{"formula": "H4MgCdO4", "case": "nanosheet, strained +4% along both in-plane axes", "xc": "PBE", "IP [eV]": 4.35}
{"formula": "Ga3TeSeS", "case": "nanosheet", "xc": "PBEsol", "IP [eV]": 5.45}
{"formula": "B2PN", "case": "nanosheet", "xc": "LAK", "IP [eV]": 5.08}
{"formula": "Hf3SnS8", "case": "sheet", "xc": "PBE", "IP [eV]": 6.55}
{"formula": "ordered InTe0.25S0.75", "case": "nanosheet, strained +3% along both in-plane axes", "xc": "PW91", "remark": "doubtful", "IP [eV]": 5.67}
{"formula": "CdI2", "case": "nanosheet, strained +0.75% along both in-plane axes", "xc": "PBEsol", "IP [eV]": 6.34}
{"formula": "GaS", "case": "nanosheet", "xc": "HSE06@PBE", "IP [eV]": 6.77}
{"formula": "InTe", "case": "nanosheet", "xc": "HSE06", "IP [eV]": 5.89}
{"formula": "ordered CdS0.5Se0.5", "case": "nanosheet", "xc": "HSE06@PBE", "remark": "doubtful", "IP [eV]": 5.34}
{"formula": "InSe", "case": "nanosheet, strained +1.2% along both in-plane axes", "xc": "PBE", "IP [eV]": 5.89}
{"formula": "NiClI", "case": "nanosheet, strained -0.5% along both in-plane axes", "xc": "LDA+U", "remark": "doubtful", "IP [eV]": 6.14}
{"formula": "SnSeS", "case": "sheet, +1.5% biaxial strain in its plane", "xc": "LDA", "IP [eV]": 6.44}
{"formula": "ordered WS1.5Se0.5", "case": "nanosheet", "xc": "HSE06", "remark": "doubtful", "IP [eV]": 5.74}
{"formula": "HfTiSSe3", "case": "nanosheet", "xc": "r²SCAN", "IP [eV]": 5.68}
{"formula": "SnSe", "case": "nanosheet", "xc": "PBEsol", "IP [eV]": 4.17}
{"formula": "Sn3C5", "case": "sheet", "xc": "PBEsol", "remark": "doubtful", "IP [eV]": 4.17}